Simulation summary

formula, space group, method, remark, B/G, longitudinal speed of sound [km/s], transverse wave speed cT [km/s], average acoustic velocity [km/s], characteristic Debye temperature Θ [K], κ_min [W/(m K)]
Ca3Te2Se, Immm, r2SCAN+rVV10, -, 1.49, 4.49, 2.67, 2.96, 284, 0.57
GdCo9Si4, "I4/mcm, no. 140", r2SCAN, "metallic, and in good metals electrons carry most of the heat", 2.64, 6.18, 3.10, 3.48, 451, 1.3
V6AuSn, "Pm-3, no. 200", r2SCAN, "metallic, and in good metals electrons carry most of the heat", 1.83, 5.19, 2.92, 3.24, 390, 1.0
La2Mg2Zn15, R-3m, r2SCAN, "metallic, and in good metals electrons carry most of the heat", 1.46, 4.75, 2.84, 3.14, 365, 0.88
Sr2MgPt4Ga3, "P-4m2, no. 115", r2SCAN, "metallic, and in good metals electrons carry most of the heat", 3.64, 3.66, 1.64, 1.85, 203, 0.53
VW4Si3, "I4/mcm, no. 140", r2SCAN, "metallic, and in good metals electrons carry most of the heat", 1.92, 6.01, 3.33, 3.71, 459, 1.2
CH10Cl3MnNO2, "P21/c, no. 14", r2SCAN+U+rVV10, -, 2.29, 4.09, 2.15, 2.40, 322, 0.95
Sc2MgPt, "P4/mmm, no. 123", r2SCAN, "metallic, and in good metals electrons carry most of the heat", 1.93, 4.51, 2.49, 2.78, 304, 0.71
Y2B4C, "Immm, no. 71", r2SCAN, "metallic, and in good metals electrons carry most of the heat", 1.25, 8.49, 5.29, 5.83, 765, 2.1
Na2Re3S6, "C2/c, no. 15", r2SCAN, -, 1.71, 3.47, 1.99, 2.21, 242, 0.56
TaNb15, "Cmmm, no. 65", r2SCAN, "metallic, and in good metals electrons carry most of the heat", 6.80, 4.83, 1.69, 1.92, 218, 0.66
TbPtGa, "Pnma, no. 62", r2SCAN, "metallic, and in good metals electrons carry most of the heat", 3.70, 3.73, 1.66, 1.87, 207, 0.54
CoNi3, Pmmm, r2SCAN, "metallic, and in good metals electrons carry most of the heat", 2.14, 6.24, 3.35, 3.74, 507, 1.5
FeTaTe2, P21/c, r2SCAN+rVV10, "metallic, and in good metals electrons carry most of the heat", 2.22, 2.68, 1.42, 1.59, 165, 0.37
Ir4InB4, "P42/n, no. 86", r2SCAN, "metallic, and in good metals electrons carry most of the heat", 3.63, 4.92, 2.21, 2.49, 316, 0.94
La8GaSb5, "I-4, no. 82", r2SCAN+rVV10, "metallic, and in good metals electrons carry most of the heat", 2.04, 3.75, 2.04, 2.27, 213, 0.43
CaCuAuP, "P4/nmm, no. 129", r2SCAN, "metallic, and in good metals electrons carry most of the heat", 2.82, 3.96, 1.94, 2.18, 244, 0.62
Ge3Te4, "C2/m, no. 12", r2SCAN+rVV10, "metallic, and in good metals electrons carry most of the heat", 2.10, 3.39, 1.83, 2.04, 201, 0.43
Pt5CuP, "P4/mmm, no. 123", r2SCAN, "metallic, and in good metals electrons carry most of the heat", 3.27, 4.40, 2.05, 2.31, 280, 0.78
CaLa2MoO6, "P21/c, no. 14", r2SCAN+U, -, 2.45, 6.13, 3.15, 3.53, 435, 1.2
Sr3Ca3Ru4O14, P1, r2SCAN, -, 2.47, 6.70, 3.44, 3.85, 492, 1.4
Mn3Ga2O8, C2/m, r2SCAN+U, -, 1.89, 6.40, 3.56, 3.97, 534, 1.5
In5Se, P4/mmm, r2SCAN, "metallic, and in good metals electrons carry most of the heat", 3.36, 2.61, 1.20, 1.36, 136, 0.32
Pd3In2Bi2, "R-3m, no. 166", r2SCAN+rVV10, "metallic, and in good metals electrons carry most of the heat", 2.89, 2.93, 1.42, 1.60, 171, 0.41